Calculated properties

LiYPtSn (F-43m, cubic) by r²SCAN → conduction-band density-of-states effective mass 3.6 m_e, conduction-band effective DOS at 300 K 1.7e+20 cm^-3, E_CB2 − E_CB1 1.74 eV, hole effective mass m_h* 0.26 m_e, hole DOS effective mass 1.7 m_e, effective DOS N_v (T = 300 K) 5.4e+19 cm^-3
Bi2MgZrO6 (R3, rhombohedral) by r²SCAN → conduction-band density-of-states effective mass 1.4 m_e, conduction-band effective DOS at 300 K 4.4e+19 cm^-3, E_CB2 − E_CB1 0.87 eV, hole effective mass m_h* 3.4 m_e, hole DOS effective mass 15 m_e, effective DOS N_v (T = 300 K) 1.4e+21 cm^-3
Na3Y2US6 (C2/m, monoclinic) by r²SCAN → conduction-band density-of-states effective mass 1.4 m_e, conduction-band effective DOS at 300 K 4e+19 cm^-3, separation between the lowest conduction band and the next one of the same spin 0.30 eV, hole effective mass m_h* 17 m_e, hole DOS effective mass 15 m_e, effective DOS N_v (T = 300 K) 1.5e+21 cm^-3
Mg2OS (Pmmn, orthorhombic) by r²SCAN → conduction-band density-of-states effective mass 0.61 m_e, conduction-band effective DOS at 300 K 1.2e+19 cm^-3, E_CB2 − E_CB1 0.15 eV, hole effective mass m_h* 0.80 m_e, hole DOS effective mass 3.5 m_e, effective DOS N_v (T = 300 K) 1.6e+20 cm^-3